DFT results

Crystal & Symmetry & Case & Method & Remark & Result \\
\hline
HfSn2 & - & (0001) film, about 13 Å thick, with Sb for the outermost Sn & vdW-DF-C09 & - & density of states within about 0.2 eV of the Fermi level 0.688 states/eV per atom \\
(101) CaCo$_2$As$_2$ surface & No. 139 & t$_{film}$ = 11.0 Å & DFT-r2SCAN & - & density of states within about 0.2 eV of the Fermi level 0.639 states/eV per atom; spin polarisation near the Fermi level -3.69 %; largest spin moment on one atom 0.964 μB \\
TiW & Cmmm & (100) surface, 11.0 Å film & DFT-PBEsol & - & density of states within about 0.2 eV of the Fermi level 1.291 states/eV per atom \\
Al & - & (311) film, about 11 Å thick & RPBE & - & density of states within about 0.2 eV of the Fermi level 0.422 states/eV per atom \\
(100) Nb$_2$GeSe surface & No. 44 & t$_{film}$ = 3.4 Å & PW91 & - & density of states within about 0.2 eV of the Fermi level 1.009 states/eV per atom \\
(11$\bar{2}$0) NbP surface & No. 187 & t$_{film}$ = 11.5 Å & revPBE & - & density of states within about 0.2 eV of the Fermi level 0.494 states/eV per atom \\
Cu2InAl3 & Fmm2 & (110) surface, 8.6 Å film & PBE+rVV10L & doubtful & density of states within about 0.2 eV of the Fermi level 0.322 states/eV per atom \\
Ta2NbGe6 & - & (001) film, about 14 Å thick ({0001} on the underlying hexagonal axes) & optB86b-vdW & - & density of states within about 0.2 eV of the Fermi level 0.656 states/eV per atom \\
(100) TiWO$_4$ surface & No. 119 & t$_{film}$ = 5.8 Å & r2SCAN+SOC & - & density of states within about 0.2 eV of the Fermi level 0.454 states/eV per atom \\
V2HfTa2C5 & Immm & - & DFT-r2SCAN & - & density of states within about 0.2 eV of the Fermi level 0.349 states/eV per atom \\
AuCu$_5$ & No. 10 & - & DFT-PBE & - & density of states within about 0.2 eV of the Fermi level 0.295 states/eV per atom \\
NbMn & - & slab cut parallel to the (010) plane, thickness ≈ 11 Å, indexed as {110} in the underlying cubic cell, Fe substituted for the outermost Mn & DFT (LDA) & - & density of states within about 0.2 eV of the Fermi level 1.101 states/eV per atom; spin polarisation near the Fermi level 16.63 %; largest spin moment on one atom 1.415 μB \\